{"compound": "I41/amd Mo2N(101) on R-3m YOF(0001)", "method": "r2SCAN+rVV10 with HSE06 band edges", "remark": "this method failed a lab check: a barrier's change between two metals on one substrate", "n-type Schottky barrier [eV]": 1.91, "p-type Schottky barrier [eV]": 4.75}
{"compound": "Hf5Ge3 on Ga2AsSb(001)", "method": "r2SCAN with HSE06 band edges", "remark": "this method failed its lab check", "n-type Schottky barrier [eV]": 0.24, "p-type Schottky barrier [eV]": 0.18}
{"compound": "cubic LuMg(110) on an orthorhombic GeS(001) substrate", "method": "r2SCAN+rVV10 with HSE06 band edges", "remark": "this method failed a lab check: a barrier's change between two metals on one substrate", "n-type Schottky barrier [eV]": 1.04, "p-type Schottky barrier [eV]": 0.65}
{"compound": "Pm-3n Nb3Te(110) on Ia-3 In2O3(110)", "method": "r2SCAN+rVV10 with HSE06 band edges", "remark": "this method failed a lab check: a barrier's change between two metals on one substrate", "n-type Schottky barrier [eV]": -0.61, "p-type Schottky barrier [eV]": 3.22}
{"compound": "CsCl-type TbZn(110) on a tetragonal ZnSnAs2(110) substrate", "method": "r2SCAN+rVV10 with HSE06 band edges", "remark": "this method failed a lab check: a barrier's change between two metals on one substrate; 4f levels left out", "n-type Schottky barrier [eV]": 0.04, "p-type Schottky barrier [eV]": 0.60}
{"compound": "Pb(111) coating on Ti-terminated tetragonal perovskite-type PbTiO3(100)", "method": "r2SCAN+rVV10 with HSE06 band edges", "n-type Schottky barrier [eV]": 0.80}
{"compound": "HfRh on CdTe(110)", "method": "r2SCAN with HSE06 band edges", "remark": "this method failed its lab check", "n-type Schottky barrier [eV]": -0.04, "p-type Schottky barrier [eV]": 1.28}
{"compound": "IrO2 on InP(100)", "method": "r2SCAN with HSE06 band edges", "remark": "this method failed a lab check: a barrier's change between two contacts on one III–V crystal; this method failed a lab check: a barrier's change between two nitrides or other such compounds on Si or Ge", "n-type Schottky barrier [eV]": 0.37, "p-type Schottky barrier [eV]": 0.97}